First-principles data

Task: estimate the r2SCAN result for an interstitial chlorine atom in silicon carbodiimide nitride [No. 41] (remark: this charge state isn't settled).
Answer: Cl–C nearest-neighbour bond length for charge -3 1.91 Å

Task: estimate the PBEsol on HSE06 geometries result for an O vacancy with added N (charge +4; spin moment 1 μB; 0.3 Å into the amorphous HfO2 from the interface; nearest its centre are N at 0.0 Å, O at 1.3 Å and O at 1.4 Å) in a stack of amorphous HfO2 on amorphous InGa3Zn2O8 (remark: atoms' shifts narrowly missed their lab check; one small model of the interface; includes a wider rearrangement of the stack; atoms move off their sites).
Answer: defect-induced O 1s BE shift in the initial-state approximation (one atom, 1.3 Å from the defect center) 2.40 eV, defect-induced O 1s BE shift in the initial-state approximation (one atom, 1.4 Å from the defect center) 2.11 eV, defect-induced Hf 4f BE shift in the initial-state approximation (one atom, 2.2 Å from the defect center) 0.19 eV, defect-induced Zn 2p BE shift in the initial-state approximation (one atom, 2.7 Å from the defect center) 0.44 eV, defect-induced O 1s BE shift in the initial-state approximation (one atom, 2.8 Å from the defect center) 0.36 eV and defect-induced O 1s BE shift without final-state effects (one atom 2.9 Å from the defect center, lower signed value of the 2 site types there) -0.14 eV

Task: estimate the r2SCAN+rVV10 result for polar orthorhombic (Pca21) Hf0.5Zr0.5O2 with Tm on 12.5% of the cation sites and compensating vacancies on 3.12% of the O sites (stress-free, one quasi-random Hf14Zr14Tm4O62 cell).
Answer: average Bader charge of Tm 2.21 e, average Bader charge of Hf 2.72 e, average Bader charge of Zr 2.68 e and average Bader charge of O -1.36 e

Q: What does PBEsol give for gallium antimonide [No. 216] (shear plane (111), shear direction [1-10], remaining stresses zero) (remark: not checked against measurements)?
A: The critical engineering shear strain at the stress peak is 24.5 %.

Task: estimate the r2SCAN+rVV10 result for polar Pca2₁ Hf0.75Zr0.25O2 containing Ca on 6.25% of cation sites together with compensating O-site vacancies on 3.12% of O sites (unstressed, one Hf23Zr7Ca2O62 SQS, uniform polarization inversion, polar → tetragonal → reversed polar) (remark: this method missed its lab check; the tetragonal structure is distorted; real films switch at far lower fields).
Answer: intrinsic coercive field from the maximum slope of the switching path, forward 13.7 MV/cm and intrinsic coercive field from the maximum slope of the switching path, backward 10.0 MV/cm

Q: What does r2SCAN give for Y at the [1-210](10-11) STGB in hcp Ru (tilt axis [1-210], boundary plane (10-11)) (most compressed Ru substitutional site, solute coverage 1/0.66 nm⁻²) (remark: this method missed its lab check)?
A: The solute segregation energy, referenced to a substitutional site in bulk Ru (negative values favour segregation) is 0.34 eV.

Task: estimate the DD-PBE0 on HSE06 geometries result for Hf on Al's site next to Si on Al's site in α-Al2O3 [R-3c] (charge +1, spin 1/2, about C3 symmetry, nucleus: Al with 6 O at 1.80 to 2.10 Å, 2.94 Å from the atom with the most spin, mean of 3 alike) (remark: this charge is never the stable one).
Answer: ²⁷Al quadrupolar coupling constant -5.24 MHz and atomic spin population (Voronoi partitioning) -0.001 electrons

Q: What does RPBE//rev-vdW-DF2 give for the reaction Ir(CH2CHCHCH2)(Cp)* → Ir(CH2CHCHCH2)* + (Cp)* on Ir(111) precovered with 5.6 CO per nm² (in-plane cell area 1.61 nm²) (remark: the saddle is mainly another motion than the bond's breaking; the reactant is unbound in this method, so this means little)?
A: The transition-state energy relative to the adsorbed reactant is 1.77 eV.

Q: What does binary-encounter-Bethe (BEB) theory on G0W0 levels//ωB97X-D3(BJ) give for gaseous SnBr4 (name: tin tetrabromide) (remark: not checked against measurements)?
A: The Maxwellian electron-impact ionization rate coefficient at T_e = 2 eV is 5.4e-16 m³/s, the Maxwellian electron-impact ionization rate coefficient at T_e = 3 eV is 4.9e-15 m³/s, the Maxwellian electron-impact ionization rate coefficient at T_e = 5 eV is 3.3e-14 m³/s and the Maxwellian electron-impact ionization rate coefficient at T_e = 10 eV is 1.6e-13 m³/s.

Task: estimate the rev-vdW-DF2 result for Al(CH3)2 adsorbed on Al/Ni-terminated NiAl(110) precovered with 3.0 Me-amd per nm² (1.64 nm² cell, Me-amd: N,N'-dimethylacetamidinate).
Answer: adsorbate net charge from Bader charge analysis 0.58 e, work-function difference between the surface with and without the adsorbate 0.11 eV and harmonic ν_max of the adsorbate 3033 1/cm

Q: What does PBEsol on HSE06 geometries give for N on C's site next to Ti on Si's site in 4H-SiC [P63mc] (4H polytype, charge 0, spin 1/2, on the hexagonal site of C and the quasi-cubic site of Si, about Cs symmetry, nucleus: Ti with 3 C at 2.01 to 2.13 Å and 1 N at 2.11 Å, part of the defect and with the most spin)?
A: The atomic spin population (Voronoi partitioning) is 0.666 electrons.

Q: What does r2SCAN+rVV10 give for the etch step (*O)3Si(OH) + HF(g) + HF(g) → (*O)2SiF(OH) + *OH + HF(g) (HF breaking the Si-O back bond, with a second HF as the proton's relay) on a-SiO2 with 4.1 OH/nm² (initial d(Si–O) = 1.59, 1.61, 1.64, 1.65 Å at one Si site, 1.45 nm² supercell) (remark: one patch of a glass that a learned potential made; one site of one small amorphous model; the saddle covers only part of the step; the surface is metastable, as it has a lower form)?
A: The ΔE_ZPE for the barrier measured from the adsorbed state is -0.10 eV.

Task: estimate the vdW-DF2 result for ZrCl4 on the bare nickel (100) surface (adsorbed as the whole molecule, 1.04 per square nanometre).
Answer: shortest Zr-Ni bond length between adsorbate and surface 2.36 Å

Task: estimate the rev-vdW-DF2//r2SCAN+rVV10 result for the reaction H2 → H* + H* (dissociative adsorption) on bare Ge(100), with buckled dimers (p(2×2)) (A = 1.28 nm² per surface cell) (remark: r2SCAN+rVV10 missed its lab check on barriers).
Answer: transition-state energy relative to the adsorbed state 0.68 eV, apparent activation energy (TS relative to the separated reactants) 0.63 eV, barrier for the reverse reaction 1.28 eV and energetic span of the reaction path (largest rise from any state to a later one) 0.68 eV

Q: What does DD-PBE0 on HSE06 geometries give for Mg on C's site next to O on C's site in C [Fd-3m] (charge +1, spin 3/2, about Cs symmetry, nucleus: C with 3 C at 1.49 to 1.50 Å and 1 Mg at 2.35 Å, with the most spin) (remark: the ground state is unsure)?
A: The ¹³C isotropic hyperfine parameter a_iso is 42.4 MHz, the dipolar ¹³C hyperfine coupling constant T (A∥ = a_iso + 2T) is 25.0 MHz and the atomic spin population (Voronoi partitioning) is 0.633 electrons.

Q: What does RPBE on r2SCAN geometries give for interstitial Na in V2N [P-31m] (remark: not checked against measurements)?
A: The heat of solution of Na from bulk sodium is 7.38 eV.

Q: What does PBEsol give for tetragonal (P42/nmc) HfO2 with Sr on 6.25% of the cation sites and Mo on 6.25% of the cation sites (stress-free, one quasi-random Hf28Sr2Mo2O64 cell) (remark: not checked against measurements; the tetragonal cell is distorted, and is tetragonal only on average)?
A: The average high-frequency dielectric constant ε_∞ is 5.26.

Task: estimate the PBEsol on r2SCAN geometries result for Co migration by the vacancy mechanism in OsAl [Pm-3m] (on Al's site, paired with a vacancy of Al).
Answer: local magnetic moment on Co in the transition state 0.89 μB

Task: estimate the HSE06 result for a cobalt–zinc defect pair (Co(i)–Zn(Si)) in diamond cubic silicon (most stable geometry for each charge state).
Answer: relaxation volume in charge state -1 with the Fermi level at the valence band maximum 5.1 Å³, ΔV_rel (q = -1, E_F = E_C) 7.9 Å³, slope of defect formation energy vs. (001) biaxial tensile strain, charge state -1, Fermi level at VBM -39 meV/%, strain derivative of the defect formation energy for uniaxial stress along [110] (tensile strain positive), charge state -1, E_F at the VBM, minimum over defect orientations -27 meV/% and maximum strain derivative of the defect formation energy over orientations, uniaxial tension along [110], charge state -1, Fermi level at the VBM -10 meV/%

Task: estimate the harmonic transition-state theory on optB88-vdW//rev-vdW-DF2 result for chlorine transfer from adsorbed SiClCH3 to the Si-terminated HfSi(210) surface (b < c < a setting) to form adsorbed SiCH3 (remark: the same calculation in rev-vdW-DF2 missed its lab check on barriers; the saddle has no imaginary mode on a rigid slab).
Answer: 200 °C forward rate constant, log10(k/s⁻¹) 12.1, 300 °C forward rate constant, log10(k/s⁻¹) 12.2, 400 °C forward rate constant, log10(k/s⁻¹) 12.3 and log10(k_rev/s⁻¹) at 300 °C, per site at unit coverages 12.3

Q: What does r2SCAN+rVV10 give for a loss peak (mostly the Ga-H stretch of GaH bonded to three N) in the infrared difference spectrum (after less before, reacting groups only, field normal to the surface, 20 cm-1 line width) of the step H* + H* → H2(g) (at two neighbouring top atoms (Ga-H and Ga-H); with H on three top atoms in four) on H-covered GaN(0001) (in-plane cell area of 1.0 nm²) (remark: the product may have lower forms)?
A: The harmonic vibrational wavenumber ν̃ is 1996 1/cm.

Q: What does PW6B95-D3(BJ)//ωB97X-D3(BJ) give for the reaction of MoOCl4 with PH3 to form MoO(PH2)Cl3 and HCl in the gas phase (remark: the same calculation in ωB97M-V missed its lab check on activation energies)?
A: The singlet TS enthalpy relative to isolated reactants (T = 298 K) is 53.9 kJ/mol.

Task: estimate the r2SCAN+rVV10 result for the reaction Sr-O + H2 → Sr-H + H-O of one molecule with one Sr-O bond in amorphous SrTiO3 (at one 2.36 Å bond picked as typical, with the attacked Sr bonded to 8 O, and the leaving O to 1 Ti and 3 Sr at angles of 102°, 110° and 118° to the bond) (remark: barely checked against measurements; a learned potential made the glass; other bonds change too; probably about 0.2 eV too low, to judge by coupled cluster on molecules; the search is unsure in glasses with a metal; reducing the cations instead may be far more favourable; includes the molecule's move from another atom, where it may react more easily; the attacked bond doesn't fully break).
Answer: energy barrier relative to the most stable pre-reaction complex at the bond 1.63 eV

Q: What does r2SCAN+rVV10 give for a bilayer of H-MoSeTe (Se-Mo-Te from the bottom) in AbA AbA stacking (stacking sequence read from the bottom up, capital letters denote anions) (remark: not checked against measurements)?
A: The ΔE relative to AbA BcB stacking is 81.57 meV per unit cell, the interlayer gap Δz between the interfacial atomic planes is 4.034 Å and the electrostatic potential of the top vacuum region relative to the bottom one is 1457.0 mV.